Computed values

- Al3B2As5 (Imm2), -1.5% biaxial strain in the (100) plane: PBE0 theoretical band gap 2.04 eV
- ordered Sc0.4In0.4Ga0.2N (R-3m): PBEsol (remark: without LO-TO splitting) highest-frequency Γ mode without LO–TO splitting 621 cm⁻¹
- yttrium indium scandium nitride (YIn2ScN4) (Pm), cell parameters taken from YIn2GaN4: PBEsol lowest ω_opt(Γ) (< 0 if imaginary) 76.87 cm⁻¹
- Hg7S3SeTe3 (R3m), cell parameters taken from Cd7S3SeTe3: r2SCAN (remark: without LO-TO splitting) highest-frequency Γ mode without LO–TO splitting 270 cm⁻¹
- ordered In0.75Ga0.25As0.75Sb0.25 (Pm), under uniaxial strain of +1.5% in the [001] direction, other dimensions fixed: r2SCAN lowest ω_opt(Γ) (< 0 if imaginary) 37.17 cm⁻¹
- Hg2SSe2Zn (P3m1): M06-SX theoretical band gap 0.45 eV
- intermetallic MnPtNi2 (C2/m): HSE03 theoretical band gap 0.00 eV
- ordered Mg0.2Cd0.8Se0.4Te0.6 (I-4m2): SevenNet-0 (machine-learned potential) average volume per atom 33.0 Å^3/atom
- BrH3Sn2 (Cmcm): LDA (remark: doubtful: the gap is so narrow that the bands may be inverted) average electron effective mass 0.27 mₑ
- intermetallic Au2AgBi3In2 (C222): PBEsol average volume per atom 23.6 Å^3/atom
- zirconium aluminum selenide (ZrAlSe) (P4/nmm): PBEsol density of electronic states g(E) within roughly 0.2 eV on either side of the Fermi level 0.488 states/eV per atom, elastic stiffness constant C11 132.6 GPa, elastic stiffness constant C12 141.8 GPa, elastic stiffness constant C13 65.60 GPa, elastic stiffness constant C33 162.9 GPa, elastic stiffness constant C44 59.21 GPa
- intermetallic CaSrAgGa (F-43m): PET-OMAD-S (machine-learned potential) shear modulus (VRH average) 15.11 GPa, modulus of elasticity (Hill average) 39.60 GPa, elastic stiffness constant C11 44.64 GPa, elastic stiffness constant C12 29.78 GPa, elastic stiffness constant C44 24.22 GPa, Poisson's ratio (Hill) 0.310
- Ca2NH (R-3m): HSE06 theoretical band gap 2.94 eV
- Na2CuGaF6 (C2/m): SevenNet-l3i5 (machine-learned potential) K_0 34 GPa
- HfMo2N (Cmmm), on the lattice of HfTi2N: LDA density of electronic states g(E) within roughly 0.2 eV on either side of the Fermi level 0.780 states/eV per atom, average Fermi velocity 3.544 10⁵ m/s
- intermetallic Ca3Bi2 (R-3): r2SCAN+D4 (remark: doubtful: it includes the strain energy of another functional's geometry) heat of formation -1.05 eV atom⁻¹; vs measured: Ca3Bi2 (phase not stated): formation enthalpy = -126 kcal/mol, or -1.09 eV/atom (298 K)
- Br5K2STa (I4mm): DD-r2SCANH theoretical minimum vertical band gap 3.848 eV
- ordered MgAu2Se2.5S1.5 (P1): optPBE-vdW average electron effective mass 0.89 mₑ
- ordered HgSe0.2Te0.8 (I-4m2): Stillinger-Weber (force field) lowest ω_opt(Γ) (< 0 if imaginary) 29.92 cm⁻¹
- intermetallic HfNb2Au9 (P-3m1), cell parameters taken from Nb2VAu9: r2SCAN+D3(BJ)-ATM (remark: doubtful: a missing or small moment may come from starting with too little spin, or none) density of electronic states g(E) within roughly 0.4 eV on either side of the Fermi level 1.298 states/eV per atom
- intermetallic BaLa2Ga3 (P4/mmm): OFR2 (remark: doubtful: the cell isn't fully relaxed) density of electronic states g(E) within roughly 0.2 eV on either side of the Fermi level 0.708 states/eV per atom
- intermetallic WMo2Cr (F-43m): PBEsol average volume per atom 14.4 Å^3/atom
- Ba6InGaO10 (I-42m), +3% biaxial strain in the (001) plane, other dimensions held: r2SCAN+D3(BJ) density of electronic states g(E) within roughly 0.4 eV on either side of the Fermi level 1.134 states/eV per atom, elastic strain energy 14.30 meV/atom, average in-plane normal stress (+ tensile, − compressive) 4.040 GPa
- NaGaSi (P63/mmc): LDA (remark: without LO-TO splitting) highest-frequency Γ mode without LO–TO splitting 405 cm⁻¹